First-principles data

We ran RPBE on Cl migration along a Σ3 [1-10](111) symmetric tilt boundary of bcc-Mo (remark: the same calculation in r2SCAN missed its lab check) and found that its energy penalty for substitutional occupancy by Cl relative to its most stable state there is 0.00 eV and its relative energy of the Cl interstitial or interstitialcy, referenced to the most stable Cl state there is 0.15 eV.